DFT results

the gas-phase dissociation SiF2(NHtBu) → SiF2 + NHtBu was studied in r2SCAN-D4//ωB97X-D3(BJ) (remark: not checked against measurements), where its BDE at 0 K equals 2.49 eV. the CsCl-type NiAl(110) / 15.5 O atoms per nm² / CsCl-type NiAl(110) junction (listed from the bottom up, close-packed rows parallel) was studied in RPBE (remark: the same calculation in r2SCAN missed its lab check; an idealized interface; the parted faces rebuild; a lower structure may exist), where its work of separation W_sep at the weakest plane equals 1.51 J/m^2. An O atom (bonded to 1 In and 3 Zn; 2.73 Å from the defect) at interstitial H (charge +1; as a hydroxyl; nearest metals Zn at 2.4 Å, Zn at 2.5 Å, Zn at 2.6 Å, In at 2.7 Å and Zn at 2.9 Å) in InGaZnO4 in the amorphous phase was studied in HSE06 on r2SCAN geometries (remark: such values missed their lab check; a learned potential made the glass; includes a lasting rearrangement of the glass), where its ¹⁷O quadrupole coupling constant (C_Q) equals -2.65 MHz. the gas-phase reaction C6H5NH2 + Si(OH)3(Si(OH)3) → SiH(OH)3 + Si(OH)3(NHC6H5) (second reactant: a molecular model of an oxygen vacancy, which is an Si-Si bond; surface modeled: silica) was studied in ωB97X-D3(BJ), where its length of the first reactant's hydrogen–nitrogen bond undergoing reaction equals 1.01 Å, its H–N Mayer bond order in the first reactant (reacting bond) equals 0.98, its reacting Si–Si bond distance in reactant 2 equals 2.32 Å, its Mayer bond order (MBO) of the second reactant's reacting Si–Si bond equals 0.88 and its Hirshfeld charge of the reacting Si atom in the second reactant equals 0.42 e. substitutional N on the O site in amorphous In-Zn-O (In:Zn = 1:3) (at the oxygen position bound to zinc at 1.95, 2.00 and 2.03 Å and to indium at 2.05 Å before defect formation) was studied in HSE06 (remark: a learned potential made the glass; not checked against measurements, and a related check on crystals missed; a single hole may be bound too weakly; one site in one model), where its (+1/0) charge transition level below the CBM equals 0.50 eV, its (0/-1) charge transition level below the CBM equals 0.97 eV, its (+1/0) charge transition level above the VBM equals 1.48 eV and its (0/-1) charge transition level above the VBM equals 1.00 eV. Within TASK, Mg2Ni3Si in R-3m (remark: not checked against measurements) is found to have a S_F, summed over both spins of 18.4 Å⁻², an average Fermi velocity of 4.78 ×10⁵ m/s and a density of states at the Fermi level of 0.376 states/(eV atom). LaScO3 in its perovskite form (cell and ions fully relaxed at 0 GPa, Pnma) was studied in r2SCAN+rVV10 (remark: not checked against measurements), where its effective coordination number of Sc equals 6, its maximum displacement d_max of Sc from its ideal site equals 0.00 Å and its maximum displacement d_max of O from its ideal site equals 0.58 Å. Within transition-state theory on HSE06-D3(BJ)//r2SCAN+rVV10, the reaction Mo(CO)6 → Mo(CO)5* + CO on amorphous SiO2 after drying, with exposed, strained Si and a free OH coverage of 1.4 per nm² (lateral cell area 1.45 nm², under 10 Pa of gas) (remark: not checked against measurements; one patch of a glass that a learned potential made; the slab has a lower form) is found to have a k_B T² d ln k_des/dT for the gaseous product at 250 °C of 0.26 eV and a common logarithm of k_des in s⁻¹ for the volatile product at 250 °C of 12.6.